Calculated properties

In-Ga-Zn oxide (amorphous, 2:3:1 metal atomic ratio), O atom (neighbours Ga at 1.84 Å (which has 4 O), Zn at 1.90 Å (4 O), In at 2.05 Å (3 O); 2.58 Å from the defect) at an O vacancy holding one H (charge -1; as H on metal; the missing O was bonded to 3 In; nearest metals In at 1.8 Å, In at 2.3 Å, In at 2.5 Å, Zn at 2.9 Å and Ga at 3.0 Å) | HSE06 on r²SCAN geometries (remark: such values missed their lab check; a learned potential made the glass; metals trap two of the electrons, and in HSE06 such forms are almost never as stable as charge +1) | NQCC C_Q for ¹⁷O: 4.86 MHz | quadrupole asymmetry parameter η: 0.49